First-principles data

the gas-phase reaction SiH2Me2 → SiHMe2 + H
functional: ωB97M(2)//PBE0-D3(BJ)
reaction enthalpy for bond cleavage at 298 K: 393.8 kJ/mol

gas-phase reaction Ta(SiH3)Cl4 → TaCl4 + SiH3
functional: ωB97M-V//PBE0-D3(BJ)
remark: not checked against measurements
reaction enthalpy for bond cleavage at 298 K: 179.5 kJ/mol
Gibbs energy change on reaction at 298 K and 1 bar: 134 kJ/mol
Gibbs energy change on reaction at 500 K and 1 bar: 103 kJ/mol
Gibbs energy change on reaction at 700 K and 1 bar: 73 kJ/mol

the gas-phase reaction Al(allyl)Cl2 → AlCl2 + allyl
functional: PBE0-D3(BJ)
remark: not checked against measurements
reaction enthalpy for bond cleavage at 298 K: 264.8 kJ/mol
reaction entropy ΔSr (298 K, 1 bar): 166 J/(mol K)

gas-phase reaction Al(SiH3)3 → Al(SiH3)2 + SiH3
functional: ωB97M(2)//PBE0-D3(BJ)
remark: not checked against measurements
reaction enthalpy for bond cleavage at 298 K: 281.7 kJ/mol

gas-phase reaction ZnCl(SH) → ZnCl + SH
functional: CCSD(T)//PBE0-D3(BJ)
remark: not checked against measurements
reaction enthalpy for bond cleavage at 298 K: 354.3 kJ/mol

gas-phase reaction SiI(OMe)3 → Si(OMe)3 + I
functional: PBE0-D3(BJ)
reaction enthalpy for bond cleavage at 298 K: 341.1 kJ/mol
reaction entropy ΔSr (298 K, 1 bar): 147 J/(mol K)

gas-phase reaction SnCl2(NCMe) → SnCl2 + MeCN, NCMe: acetonitrile
functional: ωB97M-V//PBE0-D3(BJ)
remark: not checked against measurements
reaction enthalpy for bond cleavage at 298 K: 57.8 kJ/mol
Gibbs energy change on reaction at 298 K and 1 bar: 21 kJ/mol
Gibbs energy change on reaction at 500 K and 1 bar: -7 kJ/mol
Gibbs energy change on reaction at 700 K and 1 bar: -35 kJ/mol

the gas-phase reaction RhCl(CO)2 → Rh(CO)2 + Cl
functional: ωB97M(2)//PBE0-D3(BJ)
remark: not checked against measurements
reaction enthalpy for bond cleavage at 298 K: 370.5 kJ/mol

gas-phase reaction BMe3(AsH3) → BMe3 + AsH3
functional: PBE0-D3(BJ)
remark: this method missed its lab check; a ligand is only loosely held
reaction enthalpy for bond cleavage at 298 K: 4.6 kJ/mol
reaction entropy ΔSr (298 K, 1 bar): 98 J/(mol K)

gas-phase reaction Hf(CF3)(NMe2)3 → Hf(NMe2)3 + CF3
functional: CCSD(T)//PBE0-D3(BJ)
remark: not checked against measurements
reaction enthalpy for bond cleavage at 298 K: 360.7 kJ/mol

gas-phase reaction BiF3 → BiF2 + F
functional: ωB97M-V//PBE0-D3(BJ)
remark: not checked against measurements
reaction enthalpy for bond cleavage at 298 K: 426.8 kJ/mol
Gibbs energy change on reaction at 298 K and 1 bar: 385 kJ/mol
Gibbs energy change on reaction at 500 K and 1 bar: 357 kJ/mol
Gibbs energy change on reaction at 700 K and 1 bar: 328 kJ/mol

gas-phase reaction TeMe(NiPr2) → TeMe + NiPr2
functional: CCSD(T)//PBE0-D3(BJ)
remark: not checked against measurements; spin-orbit coupling is treated only roughly
reaction enthalpy for bond cleavage at 298 K: 172.0 kJ/mol

gas-phase reaction Sn(OtBu)2 → Sn(OtBu) + OtBu
functional: ωB97M-V//PBE0-D3(BJ)
remark: not checked against measurements
reaction enthalpy for bond cleavage at 298 K: 344.4 kJ/mol
Gibbs energy change on reaction at 298 K and 1 bar: 289 kJ/mol
Gibbs energy change on reaction at 500 K and 1 bar: 248 kJ/mol
Gibbs energy change on reaction at 700 K and 1 bar: 207 kJ/mol

gas-phase reaction Mg(NHtBu)2 → Mg(NHtBu) + NHtBu
functional: PBE0-D3(BJ)
remark: not checked against measurements
reaction enthalpy for bond cleavage at 298 K: 304.7 kJ/mol
reaction entropy ΔSr (298 K, 1 bar): 183 J/(mol K)

gas-phase reaction Ni(tfac)2 → Ni(tfac) + tfac, tfac: trifluoroacetylacetonato
functional: PBE0-D3(BJ)
remark: not checked against measurements; a ground state's spin is unsure
reaction enthalpy for bond cleavage at 298 K: 363.8 kJ/mol
reaction entropy ΔSr (298 K, 1 bar): 234 J/(mol K)

gas-phase reaction InMe2(iBu) → InMe2 + iBu
functional: PBE0-D3(BJ)
remark: not checked against measurements
reaction enthalpy for bond cleavage at 298 K: 241.1 kJ/mol
reaction entropy ΔSr (298 K, 1 bar): 188 J/(mol K)